Calculated properties

hydroxylated m-HfO2(-111) with terminal and bridging OH coverages of 2.3 and 2.3 nm⁻², Hf atom (in C3H8HfN; bonded to N, and to 3 O of the surface) of the adsorbed product of the step O-H* + (O)2Hf(NEtMe)2* → (O)3Hf(NEtMe)* + HNEtMe (earlier: Hf(NEtMe)4 binds at O-H and loses NEtMe as HNEtMe, then the grafted group loses NEtMe as HNEtMe to another O-H), adsorbed at an areal density of 0.76/nm² / HSE06 ΔSCF on r2SCAN+rVV10 geometries (remark: its lab check passed, but had no case like this; its calibration, in a metal, may not carry over; the product may have lower forms; less sure for a transition metal in a compound) / Hf 4f7/2 core-level binding energy (CLBE, from the surface's pre-adsorption vacuum level, aligned to one measured peak) 20.87 eV
α-cristobalite SiO2(101) with 4.9 single silanols per nm², Hf atom (in Cl3H2Hf2O3; bonded to 2 O and 3 Cl) of the adsorbed product of the step Hf-O-H* + HfCl4 → Hf-O-HfCl3* + HCl (earlier: HfCl4 binds at O-H and loses Cl as HCl, then H2O replaces the grafted group's Cl with OH, releasing HCl (three times)), coverage 0.61 per nm² / HSE06 ΔSCF on r2SCAN+rVV10 geometries (remark: its lab check passed, but had no case like this; its calibration, in a metal, may not carry over; the product may have lower forms; less sure for a transition metal in a compound) / Hf 4f7/2 core-level binding energy (CLBE, from the surface's pre-adsorption vacuum level, aligned to one measured peak) 22.99 eV